Computed values

GeSi<sub>5</sub> in No. 156, 1 GPa / LDA+SOC / calculated smallest direct gap 1.321 eV